Calculated properties

At the r2SCAN+rVV10 level, Hf2N2Po (space group P63/mmc, no. 194) shows an average volume per atom of 17 Å³/atom.

According to r2SCAN+rVV10, Ba3PtO (space group P3m1) has an average volume per atom of 34 Å³/atom.